DFT results

1. cesium rubidium potassium hydride Cs2RbKH4 (space group P4/mmm, No. 123): hybrid DFT (HSE06) calculated bandgap 2.82 eV
2. ordered Mo0.75W0.25C (space group Cm, No. 8): DFT (PBEsol) polycrystalline longitudinal sound velocity 5.755 km/s, polycrystalline transverse sound velocity 2.915 km/s, elastic-constant Debye temperature T_D 439.5 K
3. B4P3Sb (space group P3m1): rMS-RPBEl volume per atom 13.4 A^3/atom
4. zinc gallate (ZnGa2O4) (space group Imma, No. 74): DFT (r2SCAN) volume per atom 10.3 A^3/atom
5. zirconium tantalum niobium nitride ZrTaNb2N4 (space group P3m1, No. 156): MACE-MPA-0 (machine-learned potential) B_0 326 GPa
6. gold tin antimonide AuSnSb (space group P3m1, No. 156), at p = 3 GPa: r²SCAN+SOC calculated bandgap 0.00 eV
7. SiGe (space group P3m1), at 6 GPa: hybrid DFT (HSE06) volume per atom 20.1 A^3/atom
8. AlBAsSb (space group Pmm2), +4.5% uniaxial strain along [001]: rSCAN D(E) averaged from about 0.2 eV below to about 0.2 eV above E_F 0.073 states/eV per atom